Calculated properties

When a Zn_Al center in AlInP₂ (P4̄m2, #115) is calculated with DFT (r2SCAN), the unpaired electrons (charge 0) is 1, the unpaired electrons (charge -1) is 0.0 and the local moment on the Zn atom (charge 0, in its PAW sphere) is 0.02 μB.
When an O atom (bonded to 1 Ga and 3 Zn; 3.63 Å from the defect) at an O vacancy (charge +2; the missing O was bonded to 2 Ga and 1 Zn; nearest metals Zn at 2.3 Å, Ga at 2.9 Å, Ga at 2.9 Å, Zn at 3.0 Å and Zn at 3.2 Å) in amorphous Ga-Zn-O with Ga:Zn = 1:5 is calculated with DFT (r2SCAN) (remark: such values missed their lab check; a learned potential made the glass; includes a lasting rearrangement of the glass), the quadrupole coupling C_Q of ¹⁷O is -2.60 MHz and the field-gradient asymmetry η is 0.82.